r²SCAN gives AgCuSn2 (No. 123) a mass per unit volume of 8.447 g/cm3, an average distance from each atom to its closest neighbor of 2.942 Å, a lattice parameter along the a axis of 3.134 Å, a c of 8.184 Å and an average distance from the Cu site to its 12 nearest neighbors of 2.963 Å.
r²SCAN gives InAlTe3 (No. 155) a mass per unit volume of 5.836 g/cm3, an average distance from each atom to its closest neighbor of 2.837 Å, a lattice parameter along the a axis of 7.266 Å, a c of 19.59 Å and an average distance from the Te site to its 4 nearest neighbors of 2.904 Å.
r²SCAN predicts that Sc3Sb2S (No. 71) has a mass per unit volume of 4.973 g/cm3, an average distance from each atom to its closest neighbor of 2.776 Å, a lattice parameter along the a axis of 3.960 Å, a b-axis lattice constant of 5.726 Å, a c of 12.09 Å and an average distance from the Sb site to its 6 nearest neighbors of 2.891 Å.
r²SCAN gives Ir2MgAl (No. 123) a mass per unit volume of 12.91 g/cm3, an average distance from each atom to its closest neighbor of 2.606 Å, a lattice parameter along the a axis of 3.023 Å, a c of 6.128 Å and an average distance from the Mg site to its 8 nearest neighbors of 2.681 Å.
r²SCAN gives Cd4ZnSe2Te3 (No. 160) a mass per unit volume of 5.591 g/cm3, an average distance from each atom to its closest neighbor of 2.704 Å, a lattice parameter along the a axis of 4.450 Å, a c of 54.85 Å and an average distance from the Cd site to its 4 nearest neighbors of 2.759 Å.
r²SCAN gives YPdAg4 (No. 216) a mass per unit volume of 9.208 g/cm3, an average distance from each atom to its closest neighbor of 2.862 Å, a lattice parameter along the a axis of 7.675 Å and an average distance from the Y site to its 16 nearest neighbors of 3.218 Å.
Measurements on CaF2 (fluorite, Fm-3m) find a density of 3.181 g/cm³ (293 K, X-ray density). r²SCAN predicts that CaF2 (No. 136) has a mass per unit volume of 2.729 g/cm3, an average distance from each atom to its closest neighbor of 2.246 Å, a lattice parameter along the a axis of 5.165 Å, a c of 3.561 Å and a minimum nearest-neighbour distance for Ca of 2.246 Å.
GGA-PBEsol gives ZnSn3 (No. 139) a mass per unit volume of 7.341 g/cm3, an average distance from each atom to its closest neighbor of 3.161 Å, a lattice parameter along the a axis of 4.845 Å, a c of 8.125 Å and an average distance from the Zn site to its 12 nearest neighbors of 3.249 Å.
GGA-PBEsol predicts that CoNi2Fe3 (No. 12) has a mass per unit volume of 8.839 g/cm3, an average distance from each atom to its closest neighbor of 2.464 Å, a lattice parameter along the a axis of 7.770 Å, a b-axis lattice constant of 3.531 Å, a c of 4.940 Å and an interaxial angle β in the conventional cell of 107.6 deg.
r²SCAN gives CrFe2ScN (No. 123) a mass per unit volume of 6.139 g/cm3, an average distance from each atom to its closest neighbor of 2.121 Å, a lattice parameter along the a axis of 3.924 Å, a c of 3.911 Å and an average distance from the Cr site to its 2 nearest neighbors of 1.955 Å.
r²SCAN predicts that ScAg5 (P4/mmm) has a mass per unit volume of 8.927 g/cm3, an average distance from each atom to its closest neighbor of 2.863 Å, a lattice parameter along the a axis of 3.433 Å, a c of 9.223 Å and an average distance from the Sc site to its 12 nearest neighbors of 3.033 Å.
GGA-PBEsol gives BaEu4Y (No. 123) a mass per unit volume of 5.940 g/cm3, an average distance from each atom to its closest neighbor of 3.664 Å, a lattice parameter along the a axis of 3.827 Å, a c of 15.92 Å and an average distance from the Y site to its 12 nearest neighbors of 3.667 Å.
GGA-PBEsol predicts that Sc2Ru3Pt (No. 166) has a mass per unit volume of 10.08 g/cm3, an average distance from each atom to its closest neighbor of 2.698 Å, a lattice parameter along the a axis of 5.064 Å, a c of 13.08 Å and an average distance from the Sc site to its 16 nearest neighbors of 3.058 Å.
r²SCAN predicts that Ti6NbAlC4 (No. 187) has a mass per unit volume of 4.904 g/cm3, an average distance from each atom to its closest neighbor of 2.241 Å, a lattice parameter along the a axis of 3.047 Å, a c of 19.16 Å and an average distance from the Nb site to its 12 nearest neighbors of 3.053 Å.
r²SCAN gives Zn2Ga2Sn2Sb5P (No. 5) a mass per unit volume of 5.455 g/cm3, an average distance from each atom to its closest neighbor of 2.586 Å, a lattice parameter along the a axis of 6.177 Å, a b-axis lattice constant of 18.31 Å, a c of 6.175 Å and an interaxial angle β in the conventional cell of 90.21 deg.
r²SCAN predicts that SnMg3SeTe3 (No. 25) has a mass per unit volume of 3.912 g/cm3, an average distance from each atom to its closest neighbor of 2.728 Å, a lattice parameter along the a axis of 4.668 Å, a b-axis lattice constant of 9.026 Å, a c of 6.583 Å and an average distance from the Sn site to its 4 nearest neighbors of 2.991 Å.
r²SCAN predicts that Ti4IrZn3 (No. 123) has a mass per unit volume of 7.968 g/cm3, an average distance from each atom to its closest neighbor of 2.693 Å, a lattice parameter along the a axis of 4.406 Å, a c of 6.225 Å and an average distance from the Ti site to its 14 nearest neighbors of 2.876 Å.
r²SCAN gives CaAs2 (No. 12) a mass per unit volume of 4.320 g/cm3, an average distance from each atom to its closest neighbor of 2.698 Å, a lattice parameter along the a axis of 10.78 Å, a b-axis lattice constant of 3.747 Å, a c of 7.230 Å and an interaxial angle β in the conventional cell of 91.63 deg.
r²SCAN predicts that Sc4As3S (Cmmm) has a mass per unit volume of 4.571 g/cm3, an average distance from each atom to its closest neighbor of 2.704 Å, a lattice parameter along the a axis of 7.659 Å, a b-axis lattice constant of 10.82 Å, a c of 3.828 Å and an average distance from the S site to its 6 nearest neighbors of 2.708 Å.
r²SCAN gives HfZr3CN2 (Imm2) a mass per unit volume of 8.311 g/cm3, an average distance from each atom to its closest neighbor of 2.252 Å, a lattice parameter along the a axis of 4.583 Å, a b-axis lattice constant of 4.594 Å, a c of 9.341 Å and a mean first-shell distance at the Zr site of 2.303 Å.
r²SCAN gives Mg4SSe2Te (No. 160) a mass per unit volume of 3.181 g/cm3, an average distance from each atom to its closest neighbor of 2.557 Å, a lattice parameter along the a axis of 4.240 Å, a c of 41.73 Å and an average distance from the Mg site to its 4 nearest neighbors of 2.604 Å.
GGA-PBEsol gives B4AsSb3 (No. 121) a mass per unit volume of 5.984 g/cm3, an average distance from each atom to its closest neighbor of 2.155 Å, a lattice parameter along the a axis of 5.122 Å, a c of 10.23 Å and an average distance from the B site to its 4 nearest neighbors of 2.219 Å.
r²SCAN gives CaZnGa3 (I-4m2) a mass per unit volume of 5.483 g/cm3, an average distance from each atom to its closest neighbor of 2.653 Å, a lattice parameter along the a axis of 4.181 Å, a c of 10.90 Å and an average distance from the Zn site to its 8 nearest neighbors of 2.763 Å.
r²SCAN predicts that BeCd3Te4 (No. 38) has a mass per unit volume of 5.584 g/cm3, an average distance from each atom to its closest neighbor of 2.652 Å, a lattice parameter along the a axis of 4.462 Å, a b-axis lattice constant of 8.966 Å, a c of 12.73 Å and an average distance from the Be site to its 4 nearest neighbors of 2.557 Å.